Computed values

With DFT-r2SCAN, we obtain for CrV2S4 in C2/m a largest atomic magnetic moment of 2.66 μB, a J<sub>s</sub> of 0.00 T, an absolute spin polarisation at the Fermi level of 0.00 % and an energy of the lowest non-ferromagnetic order relative to the ferromagnetic state of -113 meV per magnetic atom.

Calculations on Rh<sub>2</sub>HfSi in Fm-3m, no. 225 with DFT-r2SCAN yield a ratio of the second-largest to the largest principal plasma energy of 1, a solar absorptance of a flat surface of 56 %, a T<sub>vis</sub> (daylight, 10 nm thick film) of 39 %, a plasmonic figure of merit −ε′/ε″ at 633 nm of 0.00, a power reflection coefficient at 633 nm of 34 % and a ΔR between polarizations at 633 nm of 0 points.

Calculations on zirconium silicon telluride in P4/nmm, no. 129 with DFT (LDA) yield a magnetic moment per atom of 0.0 μ_B/atom.

With isotropic Eliashberg theory in r2SCAN, we obtain for CaIrSn in Pnma, no. 62 a r2SCAN-based critical temperature within the isotropic Migdal–Eliashberg formalism of 0.2 K.